Calculated properties

At the PBEsol level, AgCdPS₄ (C2) (remark: doubtful) shows a reciprocal of the direction-averaged inverse hole effective mass of 0.742 m_0.
According to HSE06, the Ag₂CdGeS₄ (100) surface (I4̄2m) (13.9 Å slab) has an E_vac − E_VBM of 6.77 eV.
According to r2SCAN, Na_Hf in AlB2-type HfB₂ (P6/mmm) (on 1 of 8 sublattice sites) has a ΔE_sub of 4.44 eV.
According to LDA, Sb_As⁰ (site 3 of 3) in Al₆As₅Sb (R3) (48 atoms per supercell, pure elements as reference) (remark: doubtful: it includes the strain energy of another functional's geometry) has a defect formation energy of 0.69 eV.
According to r2SCAN+SOC, Sn substituting for Ga in Pt2Ga2Al (P-3m1) (1 in 18) (remark: doubtful: it includes the strain energy of another functional's geometry) has a ΔE_sub of 0.74 eV.
At the MACE-MPA-0 (machine-learned potential) level, normal spinel Mg₂SnO₄ shows a cell volume per atom of 11.6 A^3/atom.
According to r2SCAN+SOC, Mo_W⁰ (site 3 of 3) in W₄Mo₂C₃ (Cm) (simulation box of 27 atoms) has an average DOS within approximately ±0.4 eV of the Fermi level of 0.555 states/eV per atom.
According to MACE-MPA-0 (machine-learned potential), Zr₄CuC₂N (R3̄m) has a cell volume per atom of 14.3 A^3/atom.
At the r2SCAN level, Mg₄SiGeO₈ (P3m1) shows a transverse wave speed c_T in a polycrystalline solid of 4.399 km/s and a Debye temperature (elastic) of 660.4 K.
At the N12 level, the (110) surface of Ba2LuWO6 (Fm-3m) (8.8 Å film) (remark: doubtful: it includes the strain energy of another functional's geometry) shows a γ_surf of 1.17 J/m2.
According to r2SCAN, Pt2NiCu5 (Pbam) has a unit cell dimension a of 5.216 Å, a cell parameter along the b axis of 10.44 Å and a lattice constant c of 3.636 Å.
At the TM level, a neutral S vacancy (site 3 of 4) in TaTi2SnS8 (C2/m) (24-atom cell, from the pure elements) (remark: doubtful: it includes the strain energy of another functional's geometry) shows a defect formation energy of 1.92 eV.